{"compound": "an N vacancy near the interface of Si3N4 on Si(001)", "system": "0.5 Å into the Si from interface 2, total charge +2, reaction: H in the N vacancy → the vacancy + H on a nearby anion", "method": "DFT (r2SCAN)", "remark": "one path at one site in one model; more than one step, with one saddle converged; only H's modes are counted; not checked against measurements", "zero-point correction to the forward barrier (with hydrogen) [eV]": -0.028, "zero-point correction to the forward barrier (with deuterium) [eV]": -0.020, "zero-point correction to the reverse barrier (with hydrogen) [eV]": -0.141, "zero-point correction to the reverse barrier (with deuterium) [eV]": -0.099, "zero-point correction to the reaction energy (with hydrogen) [eV]": 0.112, "zero-point correction to the reaction energy (with deuterium) [eV]": 0.079}
{"compound": "SiO2 on fully strained Si0.75Ge0.25(001) (a∥ = a_Si)", "system": "Si dangling bond (backed by two Si and one Ge, a model of the Pb1 centre) near the interface, 1.0 Å into the Si0.75Ge0.25 from interface 1, total charge 0, reaction: Si-H + NH3 → Si-NH2 + H2", "method": "DFT (r2SCAN)", "remark": "one path at one site in one model; the bonds that change differ from those named; an end point may not be fully relaxed; only H's modes are counted, with one too many at the saddle; not checked against measurements", "zero-point correction to the forward barrier (with hydrogen) [eV]": -0.035, "zero-point correction to the forward barrier (with deuterium) [eV]": -0.025, "zero-point correction to the reverse barrier (with hydrogen) [eV]": 0.128, "zero-point correction to the reverse barrier (with deuterium) [eV]": 0.090, "zero-point correction to the reaction energy (with hydrogen) [eV]": -0.163, "zero-point correction to the reaction energy (with deuterium) [eV]": -0.115}